First-principles data

[r2SCAN+D4] tetragonal S (sulfur) (I41/acd), (110) surface plane: surface formation energy = 0.11 J m⁻²
[r2SCAN meta-GGA] monoclinic Sr2Mg3ZnP4 (C2/m), (401) surface plane: VBM depth below vacuum = 3.90 eV
[r2SCAN meta-GGA] tetragonal SrCaMoO5 (I4/mmm): D_calc = 4.32 g/cc, energy relative to competing phases = 276 meV atom⁻¹, cohesive energy (E_coh) = 5.57 eV/atom
[r2SCAN meta-GGA] triclinic Be6P3N (P1): bulk modulus = 93 GPa
[r2SCAN+rVV10] orthorhombic CrThS3 (Pnma), (011) surface plane (remark: may be polar): surface formation energy = 1.04 J m⁻²
[r2SCAN+rVV10] monoclinic Ti2Ni4P3 (Pm): D_calc = 6.60 g/cc, energy relative to competing phases = 12 meV atom⁻¹, cohesive energy (E_coh) = 5.39 eV/atom, D(EF) = 0.59 per eV per atom
[r2SCAN meta-GGA] monoclinic CsPt2In (C2/c): formation energy = -0.13 eV/atom
[r2SCAN meta-GGA] BiAlO4 (I41md): modulus of rigidity (G) = 89 GPa, Young's modulus = 230 GPa
[r2SCAN+rVV10] hexagonal InSn3 (P6/mmm): V/N = 26.8 Å³/atom
[r2SCAN meta-GGA] Sc2CrMoN4 (P1): stabilization energy of the best altermagnetic state over the best non-altermagnetic state = -1.0 meV per magnetic atom
[r2SCAN+rVV10] monoclinic RuSbTe4 (P21/m): V/N = 28.2 Å³/atom
[r2SCAN meta-GGA] RuNb2O6 (P42/mnm): formation energy = -2.38 eV/atom
[r2SCAN+rVV10] InSi2Sb (P3): total magnetic moment per atom = 0.00 Bohr magnetons per atom
[the learned potential PET-MAD, at its own relaxed structure and not DFT's] orthorhombic Sr2Pt (Cmcm): volume V after geometry optimisation with a machine-learned force field = 35.14 Å³/atom, MLFF-predicted E_form after MLFF relaxation = -0.609 eV/atom, MLIP energy above competing phases (MLIP-relaxed structures) = 111 meV atom⁻¹
[G0W0 from r2SCAN (with r2SCAN's spin-orbit coupling added)] orthorhombic BiVO4 (bismuth vanadate) (Ama2): calculated lowest direct G₀W₀ quasiparticle gap including SOC = 3.87 eV, calculated energy of the minimum direct gap above Eg in G₀W₀ with SO coupling = 0.21 eV
[r2SCAN+rVV10] cubic LaVP2 (F-43m): total magnetic moment per atom = 0.00 Bohr magnetons per atom
[r2SCAN meta-GGA] monoclinic Cs4TiF10 (C2): D_calc = 3.97 g/cc, energy relative to competing phases = 66 meV atom⁻¹, cohesive energy (E_coh) = 3.96 eV/atom
[r2SCAN meta-GGA] orthorhombic CrGe3 (Cmmm): formation energy = 0.04 eV/atom
[r2SCAN+rVV10] rhombohedral HgSn8 (R-3m): D_calc = 5.85 g/cc, energy relative to competing phases = 57 meV atom⁻¹, cohesive energy (E_coh) = 3.11 eV/atom, D(EF) = 0.02 per eV per atom
[r2SCAN meta-GGA] monoclinic Ag4CdFe2SnO8 (C2/m): E(lowest collinear) − E(spin spiral) = 2.0 meV per magnetic atom, spin rotation per unit length along the spiral propagation direction = 281 ° per nm, spin-spiral period length 2π/q = 13 Å, departure from collinearity between the closest mutually rotated neighbouring moments in the spiral = 88 deg
[r2SCAN meta-GGA] MgAlGeN3 (I-42d): D_calc = 4.09 g/cc, cohesive energy (E_coh) = 4.91 eV/atom
[HSE06 hybrid DFT] hexagonal CaYTe2 (P63/mmc): calculated electronic band gap = 0.00 eV
[r2SCAN meta-GGA] orthorhombic W2Ge (Pmma): D_calc = 13.22 g/cc, energy relative to competing phases = 97 meV atom⁻¹, cohesive energy (E_coh) = 6.51 eV/atom, D(EF) = 0.33 per eV per atom
[r2SCAN+rVV10] orthorhombic ErH2(BH4) (Pban) (remark: 4f levels left out): calculated electronic band gap = 0.43 eV